Computed values

Within DFT (PBEsol), Co on In's site in bixbyite In2O3 [Ia-3] (S6-symmetric In site, charge +1, 1 unpaired electron) (remark: sensitive to a small gap between the defect's levels) is found to have a Co–O bond-stretching force constant (6 nearest O neighbours) of 3.4 eV/Å².